With r2SCAN+rVV10, we obtain for one titanium atom on free-standing monolayer 1H-WS₂ with oxygen in place of one sulfur of the upper face (TS for passing through the sheet) a shortest Ti–W interatomic distance of 2.44 Å and an energy cost of deforming the sheet of 7.62 eV.